First-principles data

ZrSi2O6 (C2/c), (100) surface by DFT-r2SCAN -> surface energy per unit area 1.04 J m⁻²
Ba3Zn2As4 (C2/m), (001) surface by r²SCAN+rVV10 -> surface energy per unit area 0.75 J m⁻²
SmScSi(001) surface (I4/mmm) by DFT-r2SCAN -> surface energy per unit area 0.86 J m⁻²
TbMn₆Ge₆(101̄0) surface (P6/mmm) by DFT-r2SCAN -> surface energy per unit area 1.35 J m⁻²